Simulation summary

At the rev-vdW-DF2//r2SCAN+rVV10 level, the reaction C3H9Si* + H2 → C3H10Si + H* at a full inhibitor layer of hexamethyldisilazane (bound by SiMe3(NHSiMe3) + H* → SiC3H9* + SiC3H11N; 2.8 per nm²) on a-SiO2 (4.1 OH/nm²) (lateral cell area: 1.45 nm²) (remark: r2SCAN+rVV10 missed its lab check on layers' densities and losses; one patch of a glass that a learned potential made; the slab has a lower form) shows an activation energy Ea referenced to the adsorbed state of 2.41 eV, a ΔE‡ relative to the separated reactants of 2.38 eV, a reaction energy from the separated reactants to the adsorbed products of 0.77 eV, a reaction energy from the separated reactants to the separated products of 1.13 eV and an E_des of the gaseous product of 0.36 eV. At the RPBE on rescaled r2SCAN geometries level, an isolated [110] wire in vacuum, 1.48 nm in diameter, of CuAl2 [I4/mcm] (102-atom Al68Cu34 repeat unit) (remark: not checked against measurements) shows an E − E_bulk per atom at 0 K of 0.285 eV/atom and a (E − E_bulk)/A at 0 K (A the nominal surface area) of 1.13 J/m². At the transition-state theory on HSE06-D3(BJ)//r2SCAN+rVV10 level, the reaction O-H* + Hf(NO3)4 → O-Hf(NO3)3* + HNO3 on Cu2O(100) with 5.6 bridging OH per 100 Å² (model for the native oxide on copper) (in-plane cell area 1.43 nm², pressure of the gas 10 Pa) (remark: r2SCAN+rVV10 missed its lab check on sticking probabilities) shows a lg(r_net / s⁻¹) per site, competing pathways excluded, T = 150 °C of 4.1, a lg(r_net / s⁻¹) per site, competing pathways excluded, T = 250 °C of 4.0, a lg(r_net / s⁻¹) per site, competing pathways excluded, T = 350 °C of 4.0 and a lg(r_net / s⁻¹) per site, competing pathways excluded, T = 450 °C of 4.0. According to HSE06, the Σ83 (735)[11-2] symmetric tilt grain boundary in diamond-cubic C (remark: not checked against measurements; the cut leaves faces that lie above the crystal's plain ones) has a work of separation of 8.25 J/m². At the PBEsol on HSE06 geometries level, interstitial O in monoclinic HfO2 [P21/c] (charge +1, spin 1/2, about C1 symmetry, nucleus: Hf with 7 O at 2.04 to 2.29 Å, 3.58 Å from the atom with the most spin) shows a local spin population from Voronoi analysis of -0.002 electrons. According to PBEsol + Boltzmann transport, CrB-type VB [Cmcm] (remark: the same calculation in r2SCAN missed its lab check) has an electron-phonon resistivity at 295 K along [100] of 11.7 uOhm cm, a b-axis phonon-limited resistivity at 295 K of 7.73 uOhm cm, an electron-phonon resistivity at 295 K along [001] of 7.90 uOhm cm and a directionally averaged electron-phonon resistivity at 295 K of 8.79 uOhm cm. At the r2SCAN+rVV10 level, Ce-doped polar orthorhombic Hf0.5Zr0.5O2 (Pca2₁) with Ce on 6.25% of cation sites ((111)-oriented film at -3% epitaxial strain, biaxial, one Hf15Zr15Ce2O64 special quasirandom structure, uniform switching through the t-phase) (remark: not checked against measurements) shows a transition-state energy for polarization switching, relative to the initial polar state of 40.4 meV per formula unit, an energy of the switched state relative to the initial state, with the dopant sites unchanged of 11.9 meV per formula unit, a spontaneous polarisation along c, taken as half the switched charge of 57.4 μC/cm2 and an out-of-plane Ps of 34.7 μC/cm2. At the HSE06 on r2SCAN geometries level, an O atom (neighbours Ga at 1.84 Å (which has 4 O), Ga at 1.84 Å (4 O), Zn at 1.96 Å (3 O); 3.66 Å from the defect) at an O vacancy holding one H (charge 0; as H on metal; the missing O was bonded to 4 Zn; nearest metals Zn at 2.0 Å, Zn at 2.0 Å, Zn at 2.0 Å, Zn at 2.2 Å and Zn at 3.2 Å) in amorphous oxide with a metal composition of In:Ga:Zn = 1:3:6 (remark: a learned potential made the glass; it may ionize in a larger cell; this form is never the stable one in HSE06) shows a l = 0 component of the spin population in the atom's PAW augmentation sphere of 0.005 electrons and a p-projected spin density integrated over the atomic PAW sphere of 0.031 electrons. At the rev-vdW-DF2//r2SCAN+rVV10 level, the ligand transfer F* + GaCl3 → Cl* + GaFCl2, which hands Cl to a top Zn atom (originally bonded to 4 F and 1 O) on (10-10) surface of fluorinated wurtzite-type ZnO, 11.9 F atoms/nm² (lateral cell area of 1.34 nm²) (remark: not checked against measurements; the surface is metastable, as it has a lower form) shows an energy of adsorption before the reaction step (negative if bound) of -0.80 eV and a reaction energy with the surface in its lowest-energy configuration found, separated reactants to separated products of -0.21 eV. According to r2SCAN + Landauer transport, P at the Σ5 (001) twist grain boundary in fcc Cu (substituting for Cu, 3.13 solute atoms per nm²) (remark: this method missed its lab check on pure metals' clean boundaries; the solute changed the boundary's structure; may not be converged) has an excess specific resistance relative to the clean boundary of 0.38 fΩ m², an areal resistance of 0.538 fΩ m², a mean reflection coefficient for electrons of 37.3 % and a G/A (Landauer) of 0.6934 ×10¹⁵ S/m². At the r2SCAN+rVV10 level, the short-circuited Ir/o-Hf0.5Zr0.5O2/Ir heterostructure (polar Pca2_1 phase, all layers (001)-oriented) (thickness: 8 cation planes, alloy: ordered, electrodes: fcc Ir strained to the film, model: abrupt single-domain, P reference: cubic fluorite, plane numbering: along P) (remark: not checked against measurements; the electrode is strained by up to 7.4%; an electrode reconstructed) shows a N(EF) in cation plane 1 of 0.052 per eV per cation, a N(EF) in cation plane 2 of 0.0024 per eV per cation, a N(EF) in cation plane 3 of 0.00014 per eV per cation, a N(EF) in cation plane 4 of 1.4e-05 per eV per cation, a N(EF) in cation plane 5 of 2.4e-05 per eV per cation and a N(EF) in cation plane 6 of 0.00033 per eV per cation. According to optB88-vdW//rev-vdW-DF2, the reaction Ru(acac)2* → Ru(CH3C(O)CC(CH3)O)(acac)* + H* on Ru/Si-terminated CsCl-type RuSi(110) (acac: acetylacetonate) (remark: this method puts whole depositions too far uphill) has an energy change of the surface reaction, each species adsorbed on its own of 0.23 eV.